First-principles data

Crystal & Case & Method & Remark & Result \\
\hline
bare tungsten(110) & reaction AlMe3 → C3H8Al* + H* (by C-H scission; AlMe3 = trimethylaluminium) at a full inhibitor layer of bis(dimethylamino)dimethylsilane (bound by SiMe2(NMe2)2 → SiC4H12N* + C2H6N*; 1.3 per nm²), 1.48 nm² of surface per supercell & r²SCAN+rVV10 & not checked against measurements; a higher saddle may lie on the way; from a constrained structure, not a true saddle; the top may be a constrained point on the way into the layer & transition-state energy (relative to the separated reactants) 0.09 eV; shift of the transition-state energy by the inhibitor (inhibited less uninhibited surface, each at its best site) 1.91 eV \\
NH$_{2}$/NH-terminated amorphous Si$_{3}$N$_{4}$ (4.3 NH$_{2}$/nm², 4.3 NH/nm²) & reaction [C2H3O2]* + HfCp(NMe2)3 → NMe2* + [C2H3O2]Hf(C5H5)(NMe2)2 (HfCp(NMe2)3 = (cyclopentadienyl)tris(dimethylamido)hafnium) at a full inhibitor layer of acetic acid (bound by AcOH + NH2* → C2H3O2* + NH3; 4.3 per nm²), 1.16 nm² of surface per supercell & ωB97M-V//r²SCAN+rVV10 & not checked against measurements; a higher saddle may lie on the way; its edge-sharing tetrahedra may be unusually reactive; one patch of a glass that a learned potential made; the slab has a lower form & transition-state energy (relative to the separated reactants) 2.06 eV; activation barrier (from the adsorbed state) 3.06 eV \\
amorphous HfO2 with 6.7 OH per nm² & reaction O-H* + HfCp(NMe2)3 → O-Hf(C5H5)(NMe2)2* + HNMe2 (HfCp(NMe2)3 = (cyclopentadienyl)tris(dimethylamido)hafnium) at a full inhibitor layer of hexafluoroacetylacetone (enol) (bound by Hhfac + OH* → C5HO2F6* + H2O; 2.5 per nm²), less one molecule per cell,, 1.19 nm² cell & optB88-vdW//r²SCAN+rVV10 & not checked against measurements; from a constrained structure, not a true saddle; one patch of a glass that a learned potential made; the reference layer relaxed to a lower form & transition-state energy (relative to the separated reactants) -0.29 eV; activation barrier (from the adsorbed state) 1.03 eV; shift of the transition-state energy by the inhibitor (inhibited less uninhibited surface, each at its best site) 1.45 eV \\
amorphous SiO$_{2}$ film surface with an areal OH density of 4.1/nm² & reaction O-H* + CoCp2 → O-Co(C5H5)* + CpH (CoCp2 = bis(cyclopentadienyl)cobalt) at a full inhibitor layer of acetic acid (bound by AcOH + OH* → C2H3O2* + H2O; 3.4 per nm²), 1.45 nm² of surface per supercell & rev-vdW-DF2//r²SCAN+rVV10 & not checked against measurements; an unconfirmed saddle; one patch of a glass that a learned potential made; the slab has a lower form & transition-state energy (relative to the separated reactants) 0.93 eV; activation barrier (from the adsorbed state) 1.47 eV; shift of the transition-state energy by the inhibitor (inhibited less uninhibited surface, each at its best site) 0.97 eV \\
bare ruthenium(0001) & reaction Hf(NMe2)4 → Hf(NMe2)3* + NMe2* (Hf(NMe2)4 = tetrakis(dimethylamido)hafnium) at a full inhibitor layer of pyridine (bound by pyridine → pyridine*; 2.5 per nm²), 1.57 nm² of surface per supercell & rev-vdW-DF2//r²SCAN+rVV10 & not checked against measurements; from a constrained structure, not a true saddle & transition-state energy (relative to the separated reactants) 1.62 eV; activation barrier (from the adsorbed state) 2.39 eV; shift of the transition-state energy by the inhibitor (inhibited less uninhibited surface, each at its best site) 4.18 eV \\
silicon-rich hydrogenated amorphous silicon nitride (SiN:H) with 13% H (modelled as Si52N56H16) & reaction Si-H + H2O → Si-OH + H2 of one molecule with one Si-H bond, at one 1.49 Å bond picked as typical, with the attacked Si bonded to 1 H, 1 N and 2 Si, and the leaving H to 1 Si & r²SCAN+rVV10 & barely checked against measurements; the glass is a bond-switching model; probably about 0.2 eV too low, to judge by coupled cluster on molecules & transition-state energy (relative to the free gas and the empty glass) 1.53 eV; activation barrier (from the molecule's lowest state beside the bond) 2.26 eV \\
bare molybdenum(110) & reaction [C5H7O2]* + Ru(tmm)(CO)3 → [C5H7O2]Ru(tmm)(CO)2* + CO (Ru(tmm)(CO)3 = tricarbonyl(trimethylenemethane)ruthenium) at a full inhibitor layer of acetylacetone (enol) (bound by Hacac → C5H7O2* + ½ H2; 3.3 per nm²), less one molecule per cell,, 1.54 nm² of surface per supercell & r²SCAN+rVV10 & not checked against measurements; from a constrained structure, not a true saddle; the constraint may raise the top & transition-state energy (relative to the separated reactants) 0.56 eV; activation barrier (from the adsorbed state) 1.15 eV \\
amorphous TiO2 with 4.1 OH per nm² & reaction O-[C4H12NSi]* + Ti(NMe2)4 → O-Ti(NMe2)3* + [C4H12NSi]NMe2* (Ti(NMe2)4 = tetrakis(dimethylamido)titanium) at a full inhibitor layer of bis(dimethylamino)dimethylsilane (bound by SiMe2(NMe2)2 + H* → SiC4H12N* + C2H7N; 2.0 per nm²), less one molecule per cell,, 1.46 nm² cell & optB88-vdW//r²SCAN+rVV10 & not checked against measurements; from a constrained structure, not a true saddle; one patch of a glass that a learned potential made; the true top may be higher & transition-state energy (relative to the separated reactants) 0.17 eV; activation barrier (from the adsorbed state) 1.89 eV \\
amorphous Al2O3 with 7.2 OH per nm² & reaction W(CO)6 → W(CO)5* + CO at a full inhibitor layer of (dimethylamino)trimethylsilane (bound by SiMe3(NMe2) + H* → SiC3H9* + C2H7N; 2.7 per nm²), less one molecule per cell,, 1.11 nm² cell & ωB97M-V//r²SCAN+rVV10 & not checked against measurements; one patch of a glass that a learned potential made; the slab has a lower form & transition-state energy (relative to the separated reactants) 0.72 eV; activation barrier (from the adsorbed state) 1.48 eV; shift of the transition-state energy by the inhibitor (inhibited less uninhibited surface, each at its best site) 0.14 eV; reaction energy (from the separated reactants to the adsorbed products) -0.32 eV; reaction energy (from the separated reactants to the separated products) -0.05 eV \\
bare TiN(100) & reaction [C4H7O]* + Ru(PhEt)(Et-chd) → [C4H7O]Ru(PhEt)* + Et-chd (Ru(PhEt)(Et-chd) = (1-ethyl-1,4-cyclohexadiene)(ethylbenzene)ruthenium) at a full inhibitor layer of butanal (bound by butanal → C4H7O* + ½ H2; 5.6 per nm²), 1.78 nm² cell & r²SCAN+rVV10 & not checked against measurements; from a constrained structure, not a true saddle & transition-state energy (relative to the separated reactants) 4.48 eV \\
bare Cu(111) & reaction Hf(NMe2)4 → Hf(NMe2)3* + NMe2* (Hf(NMe2)4 = tetrakis(dimethylamido)hafnium) at a full inhibitor layer of ethanol (bound by EtOH → C2H5O* + ½ H2; 4.7 per nm²), 1.48 nm² cell & rev-vdW-DF2//r²SCAN+rVV10 & not checked against measurements; from a constrained structure, not a true saddle; includes a rearrangement of the surface; the inhibitors move aside, over an unknown barrier & transition-state energy (relative to the separated reactants) 0.83 eV; activation barrier (from the adsorbed state) 1.37 eV \\